Simulation summary

Si on N's site in wurtzite GaN (space group P63mc) (charge 0, spin 1/2, about C1 symmetry, nucleus: Ga with 3 N at 1.95 Å and 1 Si at 2.22 Å, 2.22 Å from the atom with the most spin) was studied in hybrid DFT (HSE06) (remark: the isotropic part lacks core polarization), where its gallium-69 hyperfine parameter along the principal axis of weakest coupling equals -56.6 MHz, its ⁶⁹Ga principal hyperfine coupling constant (second largest in magnitude) equals -59.1 MHz and its gallium-69 hyperfine parameter along the principal axis of strongest coupling equals -64.0 MHz.